{"formula": "monoclinic Na2AgRe3O12", "sg": "C2/c", "xc": "r2SCAN+rVV10", "volume [Å³/atom]": 13.4}
{"formula": "rhombohedral Li2OsGa2", "sg": "R-3m", "xc": "r²SCAN", "density [g/cm³]": 8.06, "cohesive energy [eV/atom]": 3.61, "states at Fermi level [per eV per atom]": 0.321}
{"formula": "Mg(SCN)2", "sg": "C2/m", "xc": "LDA", "remark": "without LO-TO splitting", "top optical phonon [cm-1]": 2038}
{"formula": "BaTlSn4", "sg": "P6/mmm", "xc": "r2SCAN, for the best-conducting or the mean polarisation", "energy of the lowest plasmon for the best-conducting or the mean polarisation [eV]": 11.61}